| formula | symmetry | case | functional | result | measured |
|---|---|---|---|---|---|
| InAs$_{7}$O$_{12}$ | P1, No. 1 | - | r²SCAN+D3(BJ) | cell volume per atom 15 Å³/atom | - |
| FeNi12Ag3 | P4/mmm | - | r²SCAN | calculated band gap 0.0 eV | - |
| Sr$_{4}$GeS$_{5}$ | I4/m, No. 87 | - | PET-MAD-S 1.6 (machine-learned potential) | lowest zone-centre optic mode frequency (negative when imaginary) -176.6 1/cm | - |
| L12 Fe$_{3}$Ge | - | - | vdW-DF2 | total magnetic moment per atom 1.7 μB per atom | saturation moment per atom = 1.65 μB (cubic) |
| TaRuGe | P$\bar{6}$m2, No. 187 | - | PET-OMAD-S (machine-learned potential) | bulk modulus 220 GPa | - |
| Ni4Mo3WSe16 | C2 | - | HSE12 | calculated band gap 0.0 eV | - |
| Cu4ZnCdSn2S8 | C2 | +1% biaxial strain in the (001) plane | r²SCAN | strain energy 1.434 meV/atom; mean biaxial stress (tension positive) 1.252 GPa | - |
| Ga$_{2}$Ge$_{2}$Te$_{7}$ | C2/m, No. 12 | - | GGA-PBEsol | cell volume per atom 36 Å³/atom | - |
| ThCuSbO | P4/nmm, No. 129 | - | HSE | density of states within about 0.2 eV of the Fermi energy 0.024 states/eV per atom | - |
| C12H4I4O2S4 | P-1 | at 3 GPa | r²SCAN+D3(BJ) | maximum distance from S to its first-shell neighbors 1.720 Å; dilatation ΔV/V -12.87 % | - |
| GdNbO4 | C2/c | +3% biaxial strain in the (001) plane, other dimensions held | SevenNet-0 (machine-learned potential) | strain energy 16.51 meV/atom; mean biaxial stress (tension positive) 6.083 GPa | - |
| CaVCrB$_{6}$ | Imm2, No. 44 | (001) biaxial strain, ε = +1.6% | HSE | calculated band gap 0.0 eV | - |